Calculated properties

Bis(cyclopentadienyl)dimethylhafnium adsorbed on a full inhibitor layer of trimethoxy(propyl)silane (bound by Si(nPr)(OMe)3 + H* → SiC5H13O2* + CH4O; 2.5 per nm²) on a-HfO2 with a surface OH coverage of 6.7 per nm² (lateral cell area: 1.19 nm²) was studied in optB88-vdW//r2SCAN+rVV10 (remark: not checked against measurements; one patch of a glass that a learned potential made), where its molecular adsorption energy (negative if bound) equals -0.89 eV.
GaN (wurtzite), Y content 16.7% of cation sites ((0001) film, -1% biaxial strain, one Ga40Y8N48 SQS, single-domain) was studied in DFT (LDA) (remark: the same calculation in r2SCAN+rVV10 missed its lab check), where its effective piezoelectric coefficient d33,f of a clamped film along the film normal equals 3.91 pm/V.
the gas-phase reaction SiH3(NHMe) → SiH2 + MeNH2 was studied in r2SCAN-D4//PBE0-D3(BJ) (remark: not checked against measurements; the saddle lies below the separated products), where its single-step enthalpy barrier at 298 K equals 268.5 kJ mol⁻¹.
Pt adlayer on PtSi(011) with Si termination, indexed with b < a < c (simulation cell of 1.58 nm² in the surface plane) was studied in rev-vdW-DF2 (remark: not checked against measurements; the surface itself rearranges; at best metastable in rev-vdW-DF2; may be far too high, as forms that rebuild the surface were set aside), where its E_form per adsorbate (mean, 12.7 nm⁻², μ_Pt = bulk Pt) equals -0.08 eV.
The reaction O-H* + O-Hf(NMe2)3* → (O)2Hf(NMe2)2* + HNMe2 (later ligand exchange; following O-H* + Hf(NMe2)4 → O-Hf(NMe2)3* + HNMe2; the grafted Hf is bonded to one O and one OH of the surface) on amorphous Ta2O5 with 4.7 OH per nm² (1.27 nm² cell) was studied in r2SCAN+rVV10 (remark: one patch of a glass that a learned potential made), where its q_Bader of the reacting H atom at the TS equals 0.57 e, its q_Bader of the reacting Hf atom at the TS equals 2.53 e and its q_Bader of the reacting N atom at the TS equals -1.23 e.
the gas-phase dissociative electron attachment e⁻ + AlMeF2 → AlF2 + CH3⁻ was studied in ωB97M-V//ωB97X-D3(BJ) (remark: not checked against measurements), where its thermochemical threshold at 0 K equals 3.68 eV.
Within HSE06 on r2SCAN geometries, an O atom (neighbours In at 2.03 Å (which has 5 O), In at 2.17 Å (5 O), In at 2.36 Å (7 O), In at 2.38 Å (5 O); 1.8 Å from the defect) at an O vacancy holding one H (charge -1; as H on metal; the missing O was bonded to 3 In and 1 Zn; nearest metals In at 1.7 Å, Zn at 2.1 Å, In at 2.5 Å, In at 2.6 Å and In at 3.4 Å) in amorphous multicomponent oxide with In, Ga and Zn cations in a mole ratio of 5:1:3 (remark: such values missed their lab check; a learned potential made the glass; it may ionize in a larger cell; metals trap two of the electrons, and in HSE06 such forms are almost never as stable as charge +1) is found to have a NQCC C_Q for ¹⁷O of 2.41 MHz and an EFG asymmetry parameter η of 0.68.
Within r2SCAN+rVV10, the reaction O-H* + SiMe3Cl → O-SiMe3* + HCl (SiMe3Cl = chlorotrimethylsilane) on a-SiO2 with a surface OH coverage of 4.1 per nm² (lateral cell area: 1.45 nm²) (remark: not checked against measurements; one patch of a glass that a learned potential made; the slab has a lower form) is found to have a reaction energy from the separated reactants to the adsorbed products of -0.65 eV, a ΔE_rxn (separated reactants → separated products) of -0.28 eV and a by-product desorption energy of 0.37 eV.